Simulation summary

| Crystal | Symmetry | Case | Functional | Theoretical band gap [eV] |
|---|---|---|---|---|
| CaV2O6 | C2/m | (110) surface, 13.7-Å-thick slab | DFT (PBE) | 2.56 |
| TiSe | Pnma | (001) surface, 15.7-Å-thick slab | PW91 | 0.00 |
| ordered Si0.5Ge0.25Sn0.25 | R3m | (11-20) surface, 6.1 Å slab, dangling bonds saturated with H | DFT (PBEsol) | 1.35 |
| W2MoS5Se | Cm | sheet, 2 layers | HSE06@PBE | 1.82 |
| HfZrSnSe2S4 | - | sheet | DFT (PBE) | 0.74 |
| In4AsP3 | P-43m | - | DFT (PBE) | 0.17 |
| GeSi5 | Imm2 | (010) surface, 17.4 Å slab, dangling bonds saturated with H | DFT (PBEsol) | 0.71 |
| H2YGaO4 | Pm | - | HSE06@PBE | 4.78 |